A Ga atom (bonded to 5 O at 1.84 to 2.13 Å) in low-density amorphous InGaZnO₄ (5.24 g/cm³) (defect-free quenched configuration #2) was studied in LAK on r2SCAN geometries (remark: such values missed their lab check; a learned potential made the glass), where its ⁷¹Ga C_Q equals -19.6 MHz.